- (211) CsInH4 surface (Pnma): r2SCAN surface energy 0.12 J/m²
- GaSiAsSe (R3m): the study of doping limits (r²SCAN+rVV10, against HSE06's band edges) p-type doping limit above the valence-band top -0.31 eV, n-type doping limit below the conduction-band bottom 0.40 eV
- PmCd2F7 (P63/mmc): r²SCAN+rVV10 density 6.49 g/cm³, energy above competing phases 40 meV/atom
- AlSi29C29N (Cm): r2SCAN density 3.22 g/cm³, energy above competing phases 26 meV/atom, cohesive energy 6.39 eV/atom
- (112) Sc7Pd40Sn8Si surface (I4/mmm): r2SCAN surface energy 1.58 J/m²
- SrHf20Se12 (R-3m): r2SCAN surface energy of the lowest termination of the easiest face 0.61 J/m², work function of the lowest termination of the easiest face 3.02 eV
- YRu2Zn20 (Fd-3m): r2SCAN volume 15.1 Å³ per atom
- (12-32) K4Bi3SbO12 surface (R3): r2SCAN (remark: may be polar) surface energy 0.89 J/m²
- InBO3 (C2), interstitial H: the study of a defect (r²SCAN, against HSE06's band edges) defect's formation energy in mid-gap, under the growth that favours it 0.40 eV
- HfAu8 (P-31m): revTPSS density 18.75 g/cm³, states at Fermi level 0.43 per eV per atom
- Ni2ZnSn2 (P-3m1), (0001) surface, no spin: r2SCAN surface energy 0.79 J/m²
- HgFe16Ge7O32 (Cm): r²SCAN+U formation energy -1.65 eV per atom
- (103) AcCuSb2 surface (I4/mmm): PBEsol work function 3.49 eV
- chrysoberyl-type beryllium chromite, ion: Cu, by: interstitial, directions: 1: a learned potential (on structures that it relaxed and DFT didn't) migration barrier for interstitial Cu along the easiest path, by a learned potential 1.67 eV
- (131) titanium digermanide surface (Cmcm): r2SCAN (remark: on (131), next to Ti) barrier to splitting gaseous H2 in r2SCAN 0.23 eV, barrier to splitting adsorbed H2 in r2SCAN 0.63 eV, transition-state energy for splitting H2 in r2SCAN 0.23 eV
- Cs2RbAl2AsSe3 (Pnma): r²SCAN+rVV10 density 4.01 g/cm³, energy above competing phases 55 meV/atom, cohesive energy 3.52 eV/atom